Simulation summary

Mo(110) (clean surface), C atom (in C2H5; bonded to 3 H and C, and to Mo of the surface) of reacted EtI (split into C2H5 (on Mo) and I (on Mo)), adsorbed at an areal density of 0.89/nm²
functional: r²SCAN+rVV10
remark: other products may be lower
distance from C to its nearest bonded H neighbour: 1.09 Å
longest C–H bond: 1.15 Å
r(C-C): 1.52 Å
d(C–Mo_surf): 2.51 Å
perpendicular height above the outermost heavy atom of the adsorbate-free substrate: 2.6 Å

nickel–strontium neutral-atom pair in isolation, zero of energy at infinitely separated atoms, lowest electronic state obtained
functional: scalar-relativistic Hartree-Fock
remark: not checked against measurements
interaction energy at a separation of 0.25 Å: 10808.1 eV
interaction energy at a separation of 0.3 Å: 7072.5 eV
interaction energy at a separation of 0.35 Å: 4691.0 eV
interaction energy at a separation of 0.4 Å: 3262.1 eV
interaction energy at a separation of 0.45 Å: 2347.0 eV
interaction energy at a separation of 0.5 Å: 1709.4 eV

hydroxylated α-Al2O3(0001), with 15.3 bridging OH per nm², S atom (in C2H5S; bonded to C, and to Al of the surface; accepting 2 H bonds from O) of the adsorbed product of the step OH* + EtSH → SEt* + H2O, coverage 0.73 per nm²
functional: r²SCAN ΔSCF on r²SCAN+rVV10 geometries
remark: not checked against measurements; the product may have lower forms
S 2p3/2 binding energy shift vs. S bound to H and C in gaseous EtSH: -3.86 eV
initial-state part of the S 2p3/2 shift (relative to S bonded to H and C in gaseous EtSH): -2.05 eV
final-state (screening) part of the S 2p3/2 shift (relative to S bonded to H and C in gaseous EtSH): -1.81 eV

monoclinic HfO2, Sn-vacancy pair (Sn_Hf–V_O), O site with 3 Hf ligands, mean bond length 2.08 Å, net spin moment 0 μB when the charge is +2 and 1 μB when it is +1, metastable geometry at charge +2
functional: r²SCAN + one-dimensional multiphonon theory with HSE06 coupling
remark: one charge is never the lowest (negative U); other routes probably dominate; depends on where the coupling is taken; such values missed their lab check badly, and real capture can be far faster
direct multiphonon electron capture cross-section at 300 K, charge state +2: 3.5e-17 cm²

amorphous SiO2 of ordinary density, built by bond switching, one CH4 molecule, at one cell's lowest site, centred 3.07 Å from the nearest atom of the undisturbed glass, closest contact H to O 2.56 Å
functional: PBE0-D3(BJ) on r²SCAN+rVV10 geometries
remark: not checked against measurements; the glass is a bond-switching model
insertion energy (from the gas phase, negative when bound): -0.29 eV

monoclinic Ga2O3, Rh-for-Ga substitution (Rh_Ga), Wyckoff position 4i, 6-fold coordinated by O, average bond length 2.00 Å
functional: DFT-HSE06
remark: less sure for a partly filled d or f shell; the carriers may be the host's own; a charge may not be stable; the host's gap may be too narrow
ε(+/2+) − Ev: 0.31 eV
Ec − ε(+/2+): 3.91 eV

(La, Sc) co-doped Ruddlesden-Popper Sr3Ti2O7 (1 La on Sr sites and 1 Sc on Ti sites per 2 formula units), lowest arrangement found, stress-free, space group P1, the ideal Ruddlesden-Popper cell's axes a ≤ b
functional: PBEsol on r²SCAN+rVV10 geometries
remark: not checked against measurements
average Born effective charge of Sr along the a axis: 2.44 e
⟨Z*bb⟩ of Sr: 2.45 e
average c-axis Born charge of strontium: 2.68 e
average Born effective charge of La along the a axis: 3.79 e
⟨Z*bb⟩ of La: 3.82 e
average c-axis Born charge of lanthanum: 4.40 e

InGaZnO4 (amorphous, low density, 5.53 g/cm³), O atom (bonded to 1 In, 1 Ga and 1 Zn at 1.83 to 2.14 Å), pristine, quenched model 1
functional: DFT-r2SCAN
remark: such values missed their lab check; a learned potential made the glass
¹⁷O quadrupole coupling constant (C_Q): -3.86 MHz
asymmetry ηQ of the quadrupole coupling tensor: 0.74

dissociative electron ionisation of an isolated ClF2 molecule giving neutral ClF, F⁺ and 2 outgoing electrons
functional: B2GP-PLYP-D3(BJ)//ωB97X-D3(BJ)
remark: not checked against measurements
thermodynamic energy threshold E_thr at 0 K: 18.06 eV

bare Ru(0001) slab, reaction C6H13S* + H2 → HexSH + H* at a full inhibitor layer of hexanethiol (bound by HexSH → C6H13S* + ½ H2; 5.7 per nm²), at a gas pressure of 10 Pa, in a 1.57 nm² simulation cell
functional: transition-state theory on rev-vdW-DF2//r²SCAN+rVV10
remark: r2SCAN+rVV10 missed its lab check on layers' densities and losses
Arrhenius activation energy for desorption of the gaseous product at 250 °C: 1.07 eV
log10 of the desorption rate constant of the gaseous product in s⁻¹ at 250 °C: 9.1

monolayer of MoS2, with one top S in 16 missing, recoil ejection of S from the surface, kick along the outward normal to the S atom, which has 3 S-Mo bonds to the surface and is outermost, 1.40 nm² cell at 0 K
functional: RPBE on r²SCAN geometries
remark: not checked against measurements
E_removal (neutral S to infinite separation, unrelaxed): 5.44 eV

Ir in Fm-3m, (5 -1 1) face, unreconstructed (100) vicinal
functional: r²SCAN+rVV10 on rescaled PBEsol geometries
remark: not checked against measurements
surface formation energy: 3.57 J m⁻²

Dy-doped layered hexagonal GaN (16.7% of cation sites, layers held flat), zero stress, one Ga40Dy8N48 special quasirandom structure (SQS)
functional: DFT-r2SCAN
remark: not checked against measurements
energy difference from the wurtzite phase, E − E_wurtzite: 372.4 meV per formula unit

Si-terminated IrSi(011) slab with Zn substituted at one Si site 2.7 Å below the surface, lattice constants ordered b < a < c
functional: rev-vdW-DF2
Δz of Zn from the topmost clean-surface atoms (positive outward): -2.57 Å
off-centre displacement of the zinc atom: 0.14 Å
Zn–Ir nearest-neighbour distance: 2.52 Å
Zn–Si nearest-neighbour distance: 2.77 Å
partial charge on Zn from Bader analysis: 0.49 e
maximum host-atom displacement: 0.25 Å

gaseous LaCl2(SMe2), name: dichloro(dimethyl sulfide)lanthanum
functional: ωB97M-V//ωB97X-D3(BJ)
remark: not checked against measurements
adiabatic ionization energy (AIE): 4.98 eV

elementary step *AlH3Br + *WBr4 → *WHBr4 + *AlH2Br on the W(110) surface
functional: harmonic transition-state theory on RPBE//rev-vdW-DF2
remark: the path may rise further; only an estimate, as no saddle converged; a reactant or product has no intact minimum
base-10 logarithm of the per-site forward rate constant in s⁻¹ at 200 °C and unit coverages: 5.9
base-10 logarithm of the per-site forward rate constant in s⁻¹ at 300 °C and unit coverages: 7.0
base-10 logarithm of the per-site forward rate constant in s⁻¹ at 400 °C and unit coverages: 7.8